triclinic NaAgIn2Se3Te (space group P1, triclinic) | hybrid DFT (HSE06) | formation enthalpy -0.69 eV per atom
SnTaSbO6 (space group C2) | MACE-MPA-0 (machine-learned potential) | formation enthalpy -2.11 eV per atom
trigonal MoTi2SiC4 (space group P3m1, trigonal) | DFT-PBEsol | formation enthalpy 0.05 eV per atom
hexagonal Pt5In (space group P-62m, hexagonal) | PET-OMat-S (machine-learned potential) | formation enthalpy -0.19 eV per atom
hexagonal SrRh3Zn2 (space group P6/mmm, hexagonal) | optB88-vdW | formation enthalpy -0.46 eV per atom
Sc2CaSnO6 (space group R3) | DFT (r2SCAN) | formation enthalpy -3.13 eV per atom
tetragonal Ag2Ru5 (space group I4/mmm, tetragonal) | DFT-PBEsol | formation enthalpy 0.24 eV per atom
monoclinic Hf2Ti4C3N (space group C2, monoclinic) | DFT (r2SCAN) | formation enthalpy -1.14 eV per atom
Hf3TiS8 (space group R-3m) | PET-OMAD-S (machine-learned potential) | formation enthalpy -1.53 eV per atom
rhombohedral NaRhO2 (space group R3m, rhombohedral) | MACE-MPA-0 (machine-learned potential) | formation enthalpy -1.22 eV per atom
hexagonal Sc3Rh2In3 (space group P-62m, hexagonal) | PET-OMAD-S (machine-learned potential) | formation enthalpy -0.72 eV per atom
orthorhombic HfTi2Au2NiAl3 (space group Amm2, orthorhombic) | hybrid DFT (HSE06) | formation enthalpy -0.57 eV per atom